Within G0W0@ωB97X-D3(BJ)//ωB97X-D3(BJ), gaseous ZrClI (name: chloroiodozirconium) (remark: not checked against measurements) is found to have a binding energy of occupied level 7, counted from the highest, with levels of like energy grouped of 20.6 eV, a binding energy of occupied level 8, counted from the highest, with levels of like energy grouped of 24.3 eV, a binding energy of occupied level 9, counted from the highest, with levels of like energy grouped of 37.0 eV and a binding energy of occupied level 10, counted from the highest, with levels of like energy grouped of 38.2 eV. Within G0W0@ωB97X-D3(BJ)//ωB97X-D3(BJ), gaseous Zr(MeCp) (name: (methylcyclopentadienyl)zirconium) (remark: not checked against measurements; a ground state's spin is unsure) is found to have a binding energy of occupied level 7, counted from the highest, with levels of like energy grouped of 12.6 eV, a binding energy of occupied level 8, counted from the highest, with levels of like energy grouped of 12.6 eV, a binding energy of occupied level 9, counted from the highest, with levels of like energy grouped of 13.3 eV, a binding energy of occupied level 10, counted from the highest, with levels of like energy grouped of 13.5 eV, a binding energy of occupied level 11, counted from the highest, with levels of like energy grouped of 14.5 eV and a binding energy of occupied level 12, counted from the highest, with levels of like energy grouped of 14.5 eV. gaseous W(iPr)Cl5 (name: pentachloro(isopropyl)tungsten) was studied in G0W0@ωB97X-D3(BJ)//ωB97X-D3(BJ) (remark: not checked against measurements), where its binding energy of occupied level 7, counted from the highest, with levels of like energy grouped equals 13.0 eV, its binding energy of occupied level 8, counted from the highest, with levels of like energy grouped equals 13.5 eV, its binding energy of occupied level 9, counted from the highest, with levels of like energy grouped equals 14.1 eV, its binding energy of occupied level 10, counted from the highest, with levels of like energy grouped equals 14.5 eV, its binding energy of occupied level 11, counted from the highest, with levels of like energy grouped equals 14.9 eV and its binding energy of occupied level 12, counted from the highest, with levels of like energy grouped equals 15.0 eV. Within G0W0@ωB97X-D3(BJ)//ωB97X-D3(BJ), gaseous SiHMe(OEt) (name: ethoxohydrido(methyl)silicon) (remark: not checked against measurements) is found to have a binding energy of occupied level 7, counted from the highest, with levels of like energy grouped of 13.5 eV, a binding energy of occupied level 8, counted from the highest, with levels of like energy grouped of 13.7 eV, a binding energy of occupied level 9, counted from the highest, with levels of like energy grouped of 14.2 eV, a binding energy of occupied level 10, counted from the highest, with levels of like energy grouped of 14.4 eV, a binding energy of occupied level 11, counted from the highest, with levels of like energy grouped of 14.6 eV and a binding energy of occupied level 12, counted from the highest, with levels of like energy grouped of 15.0 eV. gaseous PtCl2(CO)2 (name: dicarbonyldichloroplatinum) was studied in G0W0@ωB97X-D3(BJ)//ωB97X-D3(BJ) (remark: not checked against measurements), where its binding energy of occupied level 7, counted from the highest, with levels of like energy grouped equals 12.9 eV, its binding energy of occupied level 8, counted from the highest, with levels of like energy grouped equals 13.0 eV, its binding energy of occupied level 9, counted from the highest, with levels of like energy grouped equals 13.9 eV, its binding energy of occupied level 10, counted from the highest, with levels of like energy grouped equals 17.9 eV, its binding energy of occupied level 11, counted from the highest, with levels of like energy grouped equals 18.5 eV and its binding energy of occupied level 12, counted from the highest, with levels of like energy grouped equals 20.8 eV. gaseous La(SiH3)3 (name: tris(silyl)lanthanum) was studied in G0W0@ωB97X-D3(BJ)//ωB97X-D3(BJ) (remark: not checked against measurements), where its binding energy of occupied level 7, counted from the highest, with levels of like energy grouped equals 16.8 eV, its binding energy of occupied level 8, counted from the highest, with levels of like energy grouped equals 17.4 eV and its binding energy of occupied level 9, counted from the highest, with levels of like energy grouped equals 26.4 eV. Within G0W0@ωB97X-D3(BJ)//ωB97X-D3(BJ), gaseous CrI3 (name: chromium triiodide) (remark: not checked against measurements) is found to have a binding energy of occupied level 7, counted from the highest, with levels of like energy grouped of 10.7 eV, a binding energy of occupied level 8, counted from the highest, with levels of like energy grouped of 11.1 eV, a binding energy of occupied level 9, counted from the highest, with levels of like energy grouped of 11.5 eV, a binding energy of occupied level 10, counted from the highest, with levels of like energy grouped of 11.6 eV, a binding energy of occupied level 11, counted from the highest, with levels of like energy grouped of 12.1 eV and a binding energy of occupied level 12, counted from the highest, with levels of like energy grouped of 12.1 eV. Within G0W0@ωB97X-D3(BJ)//ωB97X-D3(BJ), gaseous ZrCpBr3 (name: tribromo(cyclopentadienyl)zirconium) (remark: not checked against measurements) is found to have a binding energy of occupied level 7, counted from the highest, with levels of like energy grouped of 11.8 eV, a binding energy of occupied level 8, counted from the highest, with levels of like energy grouped of 14.2 eV, a binding energy of occupied level 9, counted from the highest, with levels of like energy grouped of 14.4 eV, a binding energy of occupied level 10, counted from the highest, with levels of like energy grouped of 14.8 eV, a binding energy of occupied level 11, counted from the highest, with levels of like energy grouped of 18.5 eV and a binding energy of occupied level 12, counted from the highest, with levels of like energy grouped of 19.0 eV. Within G0W0@ωB97X-D3(BJ)//ωB97X-D3(BJ), gaseous RhCl(NH2) (name: amidochlororhodium) (remark: not checked against measurements; a ground state's spin is unsure) is found to have a binding energy of occupied level 7, counted from the highest, with levels of like energy grouped of 11.2 eV, a binding energy of occupied level 8, counted from the highest, with levels of like energy grouped of 11.4 eV, a binding energy of occupied level 9, counted from the highest, with levels of like energy grouped of 11.5 eV, a binding energy of occupied level 10, counted from the highest, with levels of like energy grouped of 11.6 eV, a binding energy of occupied level 11, counted from the highest, with levels of like energy grouped of 11.8 eV and a binding energy of occupied level 12, counted from the highest, with levels of like energy grouped of 12.5 eV. gaseous GeMe3(CF3) (name: trimethyl(trifluoromethyl)germane) was studied in G0W0@ωB97X-D3(BJ)//ωB97X-D3(BJ), where its binding energy of occupied level 7, counted from the highest, with levels of like energy grouped equals 14.8 eV, its binding energy of occupied level 8, counted from the highest, with levels of like energy grouped equals 15.2 eV, its binding energy of occupied level 9, counted from the highest, with levels of like energy grouped equals 16.2 eV, its binding energy of occupied level 10, counted from the highest, with levels of like energy grouped equals 16.3 eV, its binding energy of occupied level 11, counted from the highest, with levels of like energy grouped equals 19.2 eV and its binding energy of occupied level 12, counted from the highest, with levels of like energy grouped equals 19.4 eV. gaseous BF(NH2) (name: amidofluoroboron) was studied in G0W0@ωB97X-D3(BJ)//ωB97X-D3(BJ) (remark: not checked against measurements), where its binding energy of occupied level 7, counted from the highest, with levels of like energy grouped equals 18.1 eV, its binding energy of occupied level 8, counted from the highest, with levels of like energy grouped equals 19.3 eV, its binding energy of occupied level 9, counted from the highest, with levels of like energy grouped equals 28.2 eV and its binding energy of occupied level 10, counted from the highest, with levels of like energy grouped equals 37.8 eV. gaseous Ta(NtBu)F2 (name: (tert-butylimido)difluorotantalum) was studied in G0W0@ωB97X-D3(BJ)//ωB97X-D3(BJ) (remark: not checked against measurements), where its binding energy of occupied level 7, counted from the highest, with levels of like energy grouped equals 14.0 eV, its binding energy of occupied level 8, counted from the highest, with levels of like energy grouped equals 14.8 eV, its binding energy of occupied level 9, counted from the highest, with levels of like energy grouped equals 14.9 eV, its binding energy of occupied level 10, counted from the highest, with levels of like energy grouped equals 15.2 eV, its binding energy of occupied level 11, counted from the highest, with levels of like energy grouped equals 15.3 eV and its binding energy of occupied level 12, counted from the highest, with levels of like energy grouped equals 15.3 eV.